{"compound": "(2×1) Si(100) with Cl on every dimer atom, one each", "system": "etch step (*Si)SiCl3 + F(g) → *Si• + SiCl3F(g) (F• breaking the last Si-Si back bond; once the site has reacted with 2 Cl2), 1.18 nm² cell", "method": "r2SCAN+rVV10", "remark": "includes the strain of a crowded layer", "zero-point contribution to the reaction energy with reactants and products both at infinite separation [eV]": 0.06}
{"compound": "amorphous phase of SrTiO₃", "system": "reaction Sr-O + HCl → Sr-Cl + H-O of one molecule with one Sr-O bond, at one 2.66 Å bond picked for a low transition state, with the attacked Sr bonded to 7 O, and the leaving O to 1 Ti and 3 Sr at angles of 81°, 107° and 136° to the bond", "method": "r2SCAN+rVV10", "remark": "a learned potential made the glass; other bonds change too; the molecule falls apart with no barrier", "ZPE correction to ΔE_rxn (relative to the separated gas molecule and glass) [eV]": 0.14}
{"compound": "β-Si₃N₄(0001) with surface densities of 6.0 NH₂/nm² and 6.0 NH/nm²", "system": "etch step (*N)SiF3 + HF(g) + HF(g) → *NH + HF(g) + SiF4(g) (HF breaking the last Si-N back bond, with a second HF as the proton's relay; once the site has reacted with 2 HF; the site also has a dative bond), 1.50 nm² cell", "method": "r2SCAN+rVV10", "remark": "the reference surface relaxed to a lower form", "zero-point contribution to the reaction energy with reactants and products both at infinite separation [eV]": 0.09}
{"compound": "Si₀.₅Ge₀.₅(100)-2×1 capped with one F per dimer atom", "system": "etch step (*Si)SiF3 + F(g) → *Si• + SiF4(g) (F• breaking the last Si-Si back bond; once the site has reacted with 2 F2), at a site where one Si atom starts bonded to F at 1.56, F at 1.58, F at 1.59, Si at 2.34 Å, 1.22 nm² cell", "method": "r2SCAN+rVV10", "remark": "one random arrangement of the alloy", "zero-point contribution to the reaction energy with reactants and products both at infinite separation [eV]": 0.05}